PBEsol+D3(BJ) predicts that Ag4Au4Sn (Imm2, no. 44) (remark: doubtful: it includes the strain energy of another functional's geometry) has an energy of mixing from Au8Sn and Ag8Sn in the I4/mmm structure of -43.24 meV/atom.